Simulation summary

Zn2GeAs3 [Cm] by DFT (PBEsol) (remark: doubtful: it relaxed to a cell whose proportions differ from the given one's by over 8%) => N(E) within ~0.2 eV of E_F 0.354 states/eV per atom